Calculated properties

When MgZnS2 (P-4m2) is calculated with DD-r2SCANH with spin-orbit coupling, the calculated band gap is 4.6 eV. We ran r2SCAN+rVV10 on SrGdBi (I4/mmm) and found that its ΔHf is -0.9 eV/atom. When CdInPSe (R3m, no. 160) is calculated with r²SCAN, the κph,a (300 K, r2SCAN BTE) is 10.99 W m⁻¹ K⁻¹, the phonon thermal conductivity along b at room temperature from r²SCAN Boltzmann transport calculations is 10.99 W m⁻¹ K⁻¹, the lattice contribution to the c-axis thermal conductivity at room temperature from Boltzmann transport theory at the r2SCAN level is 9.68 W m⁻¹ K⁻¹, the phonon mean free path at 50% cumulative lattice thermal conductivity at room temperature (BTE, r2SCAN) is 160.1 nm, the average lattice thermal conductivity κL at room temperature without isotope scattering (Boltzmann transport equation, r2SCAN) is 10.73 W m⁻¹ K⁻¹ and the Γ_4ph/Γ_total of heat-carrying phonons at room temperature (r2SCAN, BTE) is 20.0 %. We ran HSE on Na3HgF7 (Cm) and found that its calculated band gap is 0.9 eV. When MgNbPd6 (Fm-3m) is calculated with r²SCAN, the calculated band gap is 0.0 eV. When the (10-1) Sc2NiAs surface (P2_1/m, no. 11) (nonmagnetic calculation) is calculated with GGA-PBEsol, the surface energy is 1.2 J/m². When ThCd3 (P63/mmc) is calculated with r²SCAN, the net magnetic moment μ is 0.0 μB per atom. We ran a learned potential, harmonic, on a structure that the potential relaxed and DFT didn't on YSF (yttrium fluorosulfide) (P6_3/mmc, no. 194) and found that its frequency of the softest zone-centre optic mode with a machine-learning interatomic potential (negative when imaginary) is -121 cm⁻¹, its highest zone-centre mode wavenumber from an ML force field neglecting LO/TO splitting is 509 cm⁻¹, its lowest phonon frequency at cell-doubling wavevectors from a machine-learning potential (negative if imaginary) is -121 cm⁻¹, its MLIP minimum phonon frequency ω_min (negative if imaginary, otherwise 0) is -121 cm⁻¹ and its maximum phonon frequency (machine-learning potential) is 547 cm⁻¹. We ran r²SCAN on Pr2Rh2Cu (C2/c) and found that its shear modulus of elasticity is 26 GPa and its tensile modulus is 71 GPa. When Cu2MgSnSe4 (I-4) is calculated with r2SCAN+rVV10, the compression modulus is 62 GPa. We ran r2SCAN+rVV10 on Sb2TeBr (R-3m, no. 166) and found that its atomic volume is 34 Å³/atom. We ran r²SCAN on Ni2TiO4 (Fd-3m) (remark: the magnetic order is undecided) and found that its largest local moment is 1.63 μ_B, its saturation magnetisation μ_0M_s is 0.65 T and its energy change from FM to the most stable non-FM ordering is 0.0 meV per magnetic atom. We ran r²SCAN on Tb2Fe14Ga3C2 (C2/m, no. 12) and found that its compression modulus is 134 GPa. When ZnPdF6 (R-3, no. 148) is calculated with HSE, the calculated band gap is 3.9 eV. We ran DD-r2SCANH with spin-orbit coupling on Ca5CdO6 (C2/m, no. 12) and found that its DD-r²SCANH direct–fundamental gap difference Eg,dir − Eg is 0.15 eV. When the (100) Ti2NbO6 surface (P4_2/mnm, no. 136) is calculated with r²SCAN, the vacuum work function is 4.8 eV.